Computed values

## bare W(110) slab, reaction HfCp(NMe2)3 → Hf(C5H5)(NMe2)2* + NMe2* (HfCp(NMe2)3 = (cyclopentadienyl)tris(dimethylamido)hafnium) at a full inhibitor layer of butyltrihydroxysilane (bound by Si(nBu)(OH)3 → SiC4H11O3* + ½ H2; 5.4 per nm²), less one molecule per cell,, slab cell with a surface area of 1.48 nm²
optB88-vdW//r2SCAN+rVV10 results
remark: not checked against measurements; from a constrained structure, not a true saddle; the reference layer relaxed to a lower form
transition-state energy relative to the separated reactants: 8.22 eV
ΔE‡ (from the adsorbed state): 9.20 eV
increase in TS energy caused by the inhibitor, relative to the uninhibited surface, each at its best site: 10.46 eV

## β-Si3N4(0001) with 6.0 Si-H and 6.0 NH per nm², reaction N-H* + Hf(NMe2)4 → N-Hf(NMe2)3* + HNMe2 (Hf(NMe2)4 = tetrakis(dimethylamido)hafnium), 1.50 nm² cell
optB88-vdW//r2SCAN+rVV10 results
remark: r2SCAN+rVV10 missed its lab check on barriers
ΔE‡ (from the adsorbed state): 1.04 eV
transition-state energy relative to the separated reactants: 0.07 eV

## bare Co(0001), reaction HfCp2Me2 → C12H15Hf* + H* (by C-H scission; HfCp2Me2 = bis(cyclopentadienyl)dimethylhafnium), 0.84 nm² cell, gas at 10 Pa
transition-state theory on r2SCAN+rVV10 results
remark: this method missed its lab check on sticking probabilities; crowded by its periodic images; other bonds change too
log10 kr (reverse reaction, kr in s⁻¹) at 250 °C: 5.9

## Cu₂O(100) with 5.6 bridging OH/nm² (model of native copper oxide), bis(acetylacetonato)dioxomolybdenum adsorbed, slab cell with a surface area of 1.43 nm²
transition-state theory on rev-vdW-DF2//r2SCAN+rVV10 results
remark: not checked against measurements; crowded by its periodic images
activation energy for molecular desorption from the Arrhenius equation at 250 °C: 1.06 eV
log10 of the rate constant for non-dissociative desorption in s⁻¹ at 150 °C: 8.0
log10 of the rate constant for non-dissociative desorption in s⁻¹ at 250 °C: 10.4
log10 of the rate constant for non-dissociative desorption in s⁻¹ at 350 °C: 12.1

## amorphous Al₂O₃ surface with an OH density of 7.2 nm⁻², reaction O-H* + MoO2Cl2 → O-MoO2Cl* + HCl at a full inhibitor layer of pinacolborane (bound by HBpin + H* → BC6H12O2* + H2; 2.7 per nm²), at a gas pressure of 10 Pa, in a 1.11 nm² simulation cell
transition-state theory on optB88-vdW//r2SCAN+rVV10 results
remark: not checked against measurements; from a constrained structure, not a true saddle; one patch of a glass that a learned potential made; the slab has a lower form; with estimated vibrations
log10 of the forward rate constant from the adsorbed state (s⁻¹) at 400 °C: 3.9

## bare C54-TiSi2(001), reaction Hf(MeCp)2Me(OMe) → C14H19HfO* + H* (by C-H scission; Hf(MeCp)2Me(OMe) = methoxo(methyl)bis(methylcyclopentadienyl)hafnium), 1.57 nm² cell, gas at 10 Pa
transition-state theory on optB88-vdW//r2SCAN+rVV10 results
remark: r2SCAN+rVV10 missed its lab check on sticking probabilities; a lower, reacted state exists; the saddle may be that of another motion; the slab has a lower form; with estimated vibrations
activation energy of the reaction from the adsorbed state, from the local Arrhenius slope at 250 °C: 0.22 eV
log10 of the forward rate constant from the adsorbed state (s⁻¹) at 250 °C: 10.5
log10 kr (reverse reaction, kr in s⁻¹) at 250 °C: 6.8
log10 of the reactive uptake coefficient at 250 °C: 0.0

## wurtzite CoO(0001) with 5.7 bridging OH per nm² (a model of cobalt's native oxide), carrying the product of MoOF4 → MoOF3* + F*, reaction MoOF3* + H2 → MoHOF2* + HF, at a gas pressure of 10 Pa, in a 1.40 nm² simulation cell
transition-state theory on r2SCAN+rVV10 results
remark: not checked against measurements; the precursor's own reaction is doubtful
Arrhenius activation energy for desorption of the gaseous product at 250 °C: 0.63 eV
log10 A (s⁻¹) for desorption of the gaseous product at 250 °C: 16.0
log10(k_des/s⁻¹) of the gaseous product at 250 °C: 9.9

## bare Ru(0001) slab, reaction CoCp2 → C10H9Co* + H* (by C-H scission; CoCp2 = bis(cyclopentadienyl)cobalt) at a full inhibitor layer of bis(dimethylamino)dimethylsilane (bound by SiMe2(NMe2)2 → SiC6H17N2* + ½ H2; 1.9 per nm²), less one molecule per cell,, at a gas pressure of 10 Pa, in a 1.57 nm² simulation cell
transition-state theory on r2SCAN+rVV10 results
remark: not checked against measurements; assumes that the H is carried off; with estimated vibrations
log10 of the net rate per site in s⁻¹ at 150 °C, for this reaction in the absence of competing ones: 4.3
log10 of the net rate per site in s⁻¹ at 250 °C, for this reaction in the absence of competing ones: 4.2
log10 of the net rate per site in s⁻¹ at 350 °C, for this reaction in the absence of competing ones: 4.2

## clean distorted cubic-phase TaN(100), reaction Ru(EtCp)(dmpd) → Ru(EtCp)* + dmpd* (Ru(EtCp)(dmpd) = (2,4-dimethylpentadienyl)(ethylcyclopentadienyl)ruthenium), slab cell with a surface area of 1.54 nm²
RPBE//r2SCAN+rVV10 results
remark: not checked against measurements; its electronic state is in doubt; the ideal slab's distortion is peculiar to this cell
energy change of reaction from isolated reactants to adsorbed products: -0.28 eV

## clean CoSi₂(111) whose top three atomic planes are Si, Co and Si, in that order, tricarbonyl(trimethylenemethane)ruthenium adsorbed on a full inhibitor layer of aniline (bound by aniline → C6H6N* + H*; 3.6 per nm²), slab cell with a surface area of 1.10 nm²
optB88-vdW//r2SCAN+rVV10 results
remark: not checked against measurements
molecular E_ads, negative for exothermic adsorption: -0.78 eV

## amorphous SiO₂ surface with an OH density of 4.1 nm⁻², reaction O-H* + NiCp2 → O-Ni(C5H5)* + CpH (NiCp2 = bis(cyclopentadienyl)nickel) at a full inhibitor layer of (dimethylamino)trimethylsilane (bound by SiMe3(NMe2) + H* → SiC3H9* + C2H7N; 2.8 per nm²), less one molecule per cell,, at a gas pressure of 10 Pa, in a 1.45 nm² simulation cell
transition-state theory on HSE06-D3(BJ)//r2SCAN+rVV10 results
remark: not checked against measurements; one patch of a glass that a learned potential made; the slab has a lower form; with estimated vibrations
activation energy of the reaction from the adsorbed state, from the local Arrhenius slope at 250 °C: 1.33 eV
log10 of the forward rate constant from the adsorbed state (s⁻¹) at 250 °C: -1.0
log10 kr (reverse reaction, kr in s⁻¹) at 250 °C: 8.7
log10 of the reactive uptake coefficient at 250 °C: -11.0

## amorphous HfO₂ surface with an OH density of 6.7 nm⁻², reaction O-H* + Si3H8 → O-SiH2(SiH3)* + SiH4, slab cell with a surface area of 1.19 nm²
optB88-vdW//r2SCAN+rVV10 results
remark: r2SCAN+rVV10 missed its lab check on barriers; one patch of a glass that a learned potential made
ΔE‡ (from the adsorbed state): 1.25 eV
transition-state energy relative to the separated reactants: 0.37 eV

## bare Cu(111) slab, reaction HfCl4 → HfCl3* + Cl* at a full inhibitor layer of isopropanol (bound by iPrOH → C3H7O* + ½ H2; 3.4 per nm²), at a gas pressure of 10 Pa, in a 1.48 nm² simulation cell
transition-state theory on rev-vdW-DF2//r2SCAN+rVV10 results
remark: not checked against measurements; from a constrained structure, not a true saddle; includes a rearrangement of the surface; the inhibitors move aside, over an unknown barrier; the top may be a constrained point on the way into the layer; with estimated vibrations
log10 of the forward rate constant from the adsorbed state (s⁻¹) at 250 °C: 9.3

## clean (100) surface of TiN, bis(ethylcyclopentadienyl)ruthenium adsorbed on a full inhibitor layer of benzaldehyde (bound by benzaldehyde → benzaldehyde*; 2.2 per nm²), less one molecule per cell,, at a gas pressure of 10 Pa, in a 1.78 nm² simulation cell
transition-state theory on r2SCAN+rVV10 results
remark: not checked against measurements; with estimated vibrations
log10 of the equilibrium site occupancy (fraction of sites) by the intact molecule at 250 °C, neglecting reactions: -0.4

## hydroxylated hexagonal La₂O₃(0001) (10.0 OH/nm²), reaction [C4H9S]* + MoCl5 → Cl* + [C4H9S]MoCl4 at a full inhibitor layer of butanethiol (bound by BuSH + OH* → C4H9S* + H2O; 5.8 per nm²), at a gas pressure of 10 Pa, in a 1.20 nm² simulation cell
transition-state theory on optB88-vdW//r2SCAN+rVV10 results
remark: not checked against measurements; a higher saddle may lie on the way; an unconfirmed saddle; other bonds change too; the slab has a lower form; the surface has many forms, and lower ones may exist; with estimated vibrations
log10 kr (reverse reaction, kr in s⁻¹) at 400 °C: -19.8

## amorphous MoO3 with 4.1 OH per nm² (a model of molybdenum's native oxide), reaction [C4H10O3P]* + Ru(tmm)(CO)3 → [C4H10O3P]Ru(tmm)(CO)2* + CO (Ru(tmm)(CO)3 = tricarbonyl(trimethylenemethane)ruthenium) at a full inhibitor layer of butylphosphonic acid (bound by BuPO3H2 + OH* → PC4H10O3* + H2O; 3.4 per nm²), less one molecule per cell,, 1.46 nm² cell, gas at 10 Pa
transition-state theory on optB88-vdW//r2SCAN+rVV10 results
remark: not checked against measurements; a structure isn't fully relaxed; from a constrained structure, not a true saddle; its electronic state is in doubt; may be too low, as electrons probably enter the slab's coarsely sampled conduction band; one patch of a glass that a learned potential made; the reference layer relaxed to a lower form; with estimated vibrations
log10 of the net rate per site in s⁻¹ at 150 °C, for this reaction in the absence of competing ones: -13.0
log10 of the net rate per site in s⁻¹ at 250 °C, for this reaction in the absence of competing ones: -10.6
log10 of the net rate per site in s⁻¹ at 350 °C, for this reaction in the absence of competing ones: -9.0